Computed values

compound & space group & theory & theoretical smallest direct gap [eV] \\
\hline
Hf$_{2}$N$_{2}$S & P6$_{3}$/mmc & PBE0 & 3.605 \\